First-principles data

compound  case  functional  remark  result
amorphous InGaZnO4 (a-InGaZnO4)  O atom (bonded to 3 In and 1 Ga; 3.26 Å from the defect) at interstitial H (charge -1; as H on metal; nearest metals In at 1.8 Å, In at 2.0 Å, Ga at 3.0 Å, Ga at 3.0 Å and In at 3.1 Å)  r²SCAN  such values missed their lab check; a learned potential made the glass; usually not the lowest form at this charge; includes a lasting rearrangement of the glass  C_Q (e²qQ/h) of ¹⁷O 2.60 MHz; η_Q 0.79
gas-phase reaction Zr(N(CH3)2)4 + cyclo[CH2SiH2CH2SiH2] → Zr(CH2SiH2CH2SiH2N(CH3)2)(N(CH3)2)3  second reactant: a molecular model of a carbosilane ring of two Si; surface modeled: a low-k organosilicate  r2SCAN-D4//ωB97X-D3(BJ)  not checked against measurements; another of the model's groups binds in the highest saddle, which may lie too low  activation enthalpy ΔH‡ at 298 K for the singlet pathway from isolated reactants 31.3 kJ mol⁻¹
an isolated pair of neutral Mn and Kr atoms  lowest electronic state found, head-on collision, by centre-of-mass energy  scalar-relativistic ωB97M-V  not checked against measurements  classical turning point at 1000 eV 0.569 Å; classical turning point at 3000 eV 0.3933 Å
HCl adsorbed on GaAs(100)-(2×2), ending in As-S pairs  coverage 0.78 per nm², intact  RPBE-D3//r2SCAN+rVV10  not checked against measurements  energy of adsorption, negative when adsorption is favorable -0.34 eV
Co(CH3C(O)CHC(CH2)O)(acac)2 adsorbed on Si-terminated CoSi2(111)  acac: acetylacetonate  rev-vdW-DF2  some starts fell apart, so it may be short-lived  maximum C-O bond length within the adsorbate 1.36 Å
polar orthorhombic (Pca21) Hf0.5Zr0.5O2 with Sc on 6.25% of the cation sites and compensating vacancies on 1.56% of the O sites  zero external stress, random alloy modelled by one Hf15Zr15Sc2O63 SQS  LDA  not checked against measurements  one third of the trace of the optical dielectric tensor 5.28
reaction Ni(Me-amd)2* + H* → Ni(Me-amd)* + HMe-amd* on Si-terminated NiSi2(111)  HMe-amd: N,N'-dimethylacetamidine, Me-amd: N,N'-dimethylacetamidinate  r2SCAN+rVV10//rev-vdW-DF2  this method puts whole depositions too far uphill  reaction energy relative to isolated adsorbed species, without coadsorbate interactions -0.67 eV
C54 TiSi2  vacancy-mediated gallium diffusion on the titanium sublattice, path: the lowest for long-range travel along one line  GGA-PBEsol  a rival form or path lies close; not checked against measurements  migration barrier at a hydrostatic volumetric strain of -1.5% 3.962 eV; migration barrier at a hydrostatic volumetric strain of +1.5% 3.663 eV; migration energy at -2% biaxial strain in the (001) plane 4.077 eV; migration energy at +2% biaxial strain in the (001) plane 3.514 eV; migration barrier E_m, uniaxially stressed along [100] to -1% strain 3.825 eV; migration barrier E_m, uniaxially stressed along [100] to +1% strain 3.788 eV
amorphous Si40C44H60 (SiC:H, [H] = 42 at.%)  one Ne atom, min.-energy site, 1 cell, d(center–nearest atom) = 2.13 Å in pristine glass, min. contact d(Ne···H) = 2.15 Å  rev-vdW-DF2 on r2SCAN+rVV10 geometries  not checked against measurements; the glass is a bond-switching model  dissolution energy (referenced to the free gas, negative if favorable) 0.06 eV
IrF adsorbed on Ir(211) precovered with 5.5 H per nm²  1.09 nm² cell  rev-vdW-DF2  -  d_min(Ir_ads-Ir_surf) 2.55 Å; Ir–F bond length in the adsorbate 1.89 Å
clean W(110)  reaction Mo(NtBu)2(NMe2)2 → Mo(NtBu)2(NMe2)* + NMe2* (Mo(NtBu)2(NMe2)2 = bis(tert-butylimido)bis(dimethylamido)molybdenum) at a full inhibitor layer of (dimethylamino)trimethylsilane (bound by SiMe3(NMe2) → SiC5H14N* + ½ H2; 2.0 per nm²), less one molecule per cell,, supercell area 1.48 nm², p_gas = 10 Pa  transition-state theory on rev-vdW-DF2//r2SCAN+rVV10  not checked against measurements; an unconfirmed saddle; the inhibitors move aside, over an unknown barrier; with estimated vibrations  Arrhenius activation energy for reaction from the adsorbed state (250 °C) 0.36 eV; decadic logarithm of the rate coefficient in s⁻¹ for reaction out of the adsorbed state at 250 °C 9.6; decadic logarithm of the reverse reaction rate constant, k in s⁻¹, at 250 °C 8.6; log10 of the forward rate per site in s⁻¹ at 250 °C, ignoring the reverse reaction 4.1
Cl substituting for Al at the Σ11 (113)[1-10] symmetric tilt grain boundary in L12 Al3Sc  one solute atom per 1.11 nm²  r²SCAN  not checked against measurements  Rice-Wang strengthening energy per solute atom (positive = strengthening, negative = embrittling), solute left at its as-cleaved site -2.30 eV; ΔW_sep (solute at its as-cleaved surface site) -0.33 J m⁻²; surface segregation energy from a substitutional site in bulk Al3Sc, solute left at its as-cleaved site (negative if bound) -3.83 eV
free-standing HfO2 slab (parent phase: monoclinic P21/c, orientation: (001), cation layers: 6)  with 1 adsorbed HF per face in a 26 Å² surface unit cell  PBEsol on r2SCAN+rVV10 geometries  not checked against measurements; sensitive to the arrangement of H  absolute value of the vacuum-level discontinuity across the film 0.00 eV
AlN(10-10) with one NH2 adsorbed at each top-layer Al site and one H at each top-layer N site  C atom (in C2H5Al; bonded to 2 H, C and Al) of the adsorbed product of the step N-H* + N-AlEt2* → (N)2AlEt* + C2H6 (earlier: AlEt3 monomer binds at N-H and loses Et as C2H6), adsorption density 1.08 nm⁻²  r2SCAN+rVV10  the product may have lower forms  C-H bond distance 1.10 Å; interatomic distance between bonded C atoms 1.54 Å; C-Al bond distance 1.97 Å; vertical distance above the highest heavy atom of the adsorbate-free surface 1.8 Å
amorphous multicomponent oxide with In, Ga and Zn cations in a mole ratio of 4:2:3  In atom (bonded to 6 O; 2.95 Å from the defect) at interstitial H (charge -1; as a hydroxyl; nearest metals Zn at 2.4 Å, In at 2.6 Å, In at 2.6 Å, In at 3.0 Å and In at 3.0 Å)  r²SCAN  such values missed their lab check, which had only other elements; a learned potential made the glass; it may ionize in a larger cell; metals trap two of the electrons, and in HSE06 such forms are almost never as stable as charge +1; includes a lasting rearrangement of the glass; the sign means little, as η is near 1  ¹¹⁵In NMR quadrupolar coupling parameter C_Q 64 MHz; η_Q 0.98
aqueous cleavage of the Al-O bond of Al(OH)2(H2O)-OAl(OH)2(H2O) (a cluster model of Al2O3) by oxalic acid  1 M etchant, 3 more waters treated explicitly, bond from the metal to the incoming group forms first  r2SCAN-D4/SMD//B3LYP-D4  this method missed its lab check; no saddle was found, so a constrained structure stands in for it; includes the metal's uptake of water; the metal may hold too few waters; forms with a further bridge, which can be much lower, were left out  Gibbs energy at 25 °C of the second transition state, where the aluminum–oxygen bond forms, referenced to infinitely separated reactants -27.8 kJ mol⁻¹